Calculated properties

According to r2SCAN meta-GGA, Mg on V's site in V2AlC (P63/mmc) has a Mg site moment, m(Mg) of 0 μB, a defect relaxation volume of 5.5 Å³, a minimum Mg-C distance of 2.15 Å and a minimum Mg-Al distance of 2.72 Å.